WC predicts that YSc2InN4 (space group I-4m2) has an average electron effective mass of 0.29 m₀.

GLLB-SC predicts that Ca2BiCl (space group P3m1) has an average electron effective mass of 0.31 m₀.

PBEsol+D3(BJ) gives ordered SnS1.75Se0.25 (space group P3m1) (+4.5% uniaxial strain along [0001], other dimensions held) an average electron effective mass of 0.38 m₀.

DFT (PBEsol) predicts that BaPbHf2O6 (space group Cm) (remark: doubtful: it relaxed to a cell whose proportions differ from the given one's by over 8%) has an average electron effective mass of 0.95 m₀.

DFT (PBEsol) gives ordered AlAs0.5Sb0.5 (space group R3m) an average electron effective mass of 0.10 m₀.

DFT (r2SCAN) predicts that Hf4Zr2SiGeO16 (space group P-4m2) has an average electron effective mass of 0.56 m₀.

DFT (PBE) gives CuCr4VS8 (space group F-43m) (remark: not the ground state) an average electron effective mass of 1.20 m₀.

DFT-LDA predicts that a sheet of W2S3Se (remark: doubtful) has an average electron effective mass of 0.43 m₀.

GFN1-xTB (tight binding) predicts that WMo3S2Se6 (space group Cm) (-1.5% biaxial strain in the (100) plane) (remark: doubtful: it relaxed to a cell whose proportions differ from the given one's by over 8%) has an average electron effective mass of 0.88 m₀.

DFT (PBEsol) gives MgIr2O4 (space group Fd-3m) an average electron effective mass of 0.53 m₀.

DFT (PBE) gives an ultrathin sheet of BiSb5Te9 (+1% uniaxial strain in its plane, at right angles to a shortest lattice vector) an average electron effective mass of 0.09 m₀.

DFT (PBE) gives Li2PbTa2O7 (space group I4/mmm) an average electron effective mass of 0.46 m₀.

DFT (PBE) gives PbTiSe3 (space group Amm2) (remark: doubtful) an average electron effective mass of 1.11 m₀.

WC predicts that CsAlSe2 (space group Fd-3m) has an average electron effective mass of 0.17 m₀.

DFT (r2SCAN) gives Y2Al3BN6 (space group Cm) an average electron effective mass of 0.47 m₀.

revPBE+D3(BJ) predicts that RbAgO (space group P4/nmm) (on the lattice of RbKO) has an average electron effective mass of 0.52 m₀.

DFT (PBEsol) gives Mg2TiGeO6 (space group R3) an average electron effective mass of 1.35 m₀.

WC predicts that KLaHfZrO6 (space group F-43m) has an average electron effective mass of 2.27 m₀.

DFT (r2SCAN) gives barium ditelluride (space group I4/mcm) (+2% biaxial strain in the (001) plane) an average electron effective mass of 0.38 m₀.

vdW-DF-C09 predicts that GeTi2O6 (space group C222) (on the lattice of GeHf2O6) has an average electron effective mass of 1.29 m₀.

DFT (PBE) predicts that BaAuTeF (space group P4/nmm) has an average electron effective mass of 0.35 m₀.

DFT (PBEsol) gives CdLaScO4 (space group I4mm) an average electron effective mass of 0.68 m₀.

DFT (PBEsol) predicts that silicon diselenide (space group C2) has an average electron effective mass of 0.47 m₀.

BLYP+D3(BJ) gives Ga2SeS (space group P63mc) (-1.5% biaxial strain in the (0001) plane, other dimensions held) (remark: doubtful) an average electron effective mass of 0.14 m₀.